First-principles data

* wurtzite gallium mononitride, Ti in an interstitial position (Ti(i)), charge +3, spin 1/2, about Cs symmetry, nucleus: Ga with 4 N at 1.94 to 2.00 Å, 3.64 Å from the atom with the most spin, mean of 2 alike: PBEsol on HSE06 geometries ⁶⁹Ga quadrupolar coupling constant C_Q 14.2 MHz, site spin magnetisation (Voronoi-cell integration) 0.004 electrons